Simulation summary

According to PBE, a sheet of GeBi2Se2Te2 (+2% uniaxial strain in its plane, at right angles to a shortest lattice vector, other dimensions held) has an avg. NN distance rNN of 2.955 Å, a height difference Δz between the highest and lowest atoms of 10.73 Å, a d_min(Se–first shell) of 2.904 Å and a largest Se–ligand distance in the first coordination shell of 3.301 Å.

At the PBEsol level, NiPd [R-3m] (in the NiFe lattice) shows an avg. NN distance rNN of 2.472 Å and a ⟨dNN⟩ (Pd site, 12-fold coordination) of 2.479 Å.

At the PBE level, ordered Ge0.125Si0.875 [P-43m] (-3.6% (001) biaxial strain, out-of-plane dimension fixed) shows an avg. NN distance rNN of 2.323 Å, a d_min(Si–first shell) of 2.319 Å and a largest Si–ligand distance in the first coordination shell of 2.358 Å.

At the PBE level, rutile titanium(IV) oxide [P42/mnm] (+3% (100) biaxial strain, out-of-plane dimension fixed) shows an avg. NN distance rNN of 1.993 Å, a d_min(O–first shell) of 1.993 Å and a largest O–ligand distance in the first coordination shell of 2.051 Å.

According to PBE, NaCu3Ru2S6 [C2/m] (strained +3.38% in shear between [100] and [010]) has an avg. NN distance rNN of 2.237 Å, a d_min(Na–first shell) of 2.801 Å and a largest Na–ligand distance in the first coordination shell of 2.900 Å.

According to PBEsol, CrGaF5 [Immm] (+4.5% (010) biaxial strain, out-of-plane dimension fixed) has an avg. NN distance rNN of 1.943 Å, a d_min(Ga–first shell) of 1.887 Å and a largest Ga–ligand distance in the first coordination shell of 1.988 Å.

At the PBEsol level, ordered SnS1.5Se0.5 [Ima2] (+2% (001) biaxial strain, out-of-plane dimension fixed) shows an avg. NN distance rNN of 2.606 Å, a d_min(Sn–first shell) of 2.577 Å and a largest Sn–ligand distance in the first coordination shell of 2.714 Å.

At the r2SCAN level, ordered W0.5Mo0.5 [Ama2] (+1.6% (010) biaxial strain, out-of-plane dimension fixed) shows an avg. NN distance rNN of 2.617 Å, a d_min(W–first shell) of 2.538 Å and a largest W–ligand distance in the first coordination shell of 3.147 Å.

According to PBEsol, Al2Nb [P6/mmm] (in the Al2Mo lattice) has an avg. NN distance rNN of 2.581 Å and a ⟨dNN⟩ (Nb site, 14-fold coordination) of 2.837 Å.

According to PBE, NbZr2CN2 [I4mm] (in the HfZr2CN2 lattice) has an avg. NN distance rNN of 2.265 Å and a ⟨dNN⟩ (Nb site, 6-fold coordination) of 2.298 Å.

At the r2SCAN level, HfGe2Si3N8 [C2] (-3% (001) biaxial strain, out-of-plane dimension fixed) shows an avg. NN distance rNN of 1.742 Å, a d_min(Si–first shell) of 1.682 Å and a largest Si–ligand distance in the first coordination shell of 1.788 Å.

According to PBE+D3(BJ), AlBNP [P-6m2] (+2% uniaxial deformation along [11-20], cell otherwise fixed) has an avg. NN distance rNN of 1.834 Å, a d_min(N–first shell) of 1.836 Å and a largest N–ligand distance in the first coordination shell of 1.843 Å.

At the PBEsol level, VCoGe [P63/mmc] (on the lattice of MnCoGe) shows an avg. NN distance rNN of 2.384 Å and a ⟨dNN⟩ (V site, 14-fold coordination) of 2.620 Å.

At the r2SCAN level, stibiocolumbite (SbNbO4) (+1% (001) biaxial strain, out-of-plane dimension fixed) shows an avg. NN distance rNN of 1.924 Å, a d_min(Sb–first shell) of 2.021 Å and a largest Sb–ligand distance in the first coordination shell of 2.634 Å.

At the PBE level, In2GaAlAs4 [Pmm2] (strained +3.6% in shear between [100] and [001]) shows an avg. NN distance rNN of 2.532 Å, a d_min(Ga–first shell) of 2.503 Å and a largest Ga–ligand distance in the first coordination shell of 2.544 Å.

According to r2SCAN, Ir4Pd4GeSi7 [Pm] (+3% shear strain between [010] and [001]) has an avg. NN distance rNN of 2.408 Å, a d_min(Pd–first shell) of 2.410 Å and a largest Pd–ligand distance in the first coordination shell of 3.038 Å.

According to rev-vdW-DF2, SnCdO2 [P4/nmm] (in the SnGeO2 lattice) has an avg. NN distance rNN of 2.197 Å and a ⟨dNN⟩ (Cd site, 4-fold coordination) of 2.167 Å.

According to PBEsol, a sheet of WS2 (+2.4% biaxial strain in its plane) has an avg. NN distance rNN of 2.415 Å, a height difference Δz between the highest and lowest atoms of 3.084 Å, a d_min(W–first shell) of 2.415 Å and a largest W–ligand distance in the first coordination shell of 2.415 Å.

According to PBE, ordered Ge0.2Si0.8C [Cm] (in the SnSi4C5 lattice) has an avg. NN distance rNN of 1.939 Å and a ⟨dNN⟩ (Ge site, 4-fold coordination) of 2.019 Å.

According to PBEsol, ZrWGeSi3 [Amm2] (on the lattice of TaWGeSi3) has an avg. NN distance rNN of 2.655 Å and a ⟨dNN⟩ (Zr site, 10-fold coordination) of 2.675 Å.

At the PBE level, KFe2As2 [I4/mmm] (-4.5% uniaxial strain along [110], other dimensions held) shows an avg. NN distance rNN of 2.527 Å, a d_min(K–first shell) of 3.278 Å and a largest K–ligand distance in the first coordination shell of 4.008 Å.

At the PBE+D3(BJ) level, InVP2Br2 [Pm] (on the lattice of InVP2I2) shows an avg. NN distance rNN of 2.517 Å and an average first-shell bond length around the Br site of 2.813 Å.

At the PBE level, Hf2ZrN2 [R-3m] (+2.4% (10-10) biaxial strain, out-of-plane dimension fixed) shows an avg. NN distance rNN of 2.272 Å, a d_min(Zr–first shell) of 2.325 Å and a largest Zr–ligand distance in the first coordination shell of 2.353 Å.

According to PBE, ordered Cd0.25Mg0.75O [P3m1] (strained +1.8% in shear between [0001] and [11-20]) has an avg. NN distance rNN of 2.011 Å, a d_min(Mg–first shell) of 1.983 Å and a largest Mg–ligand distance in the first coordination shell of 2.028 Å.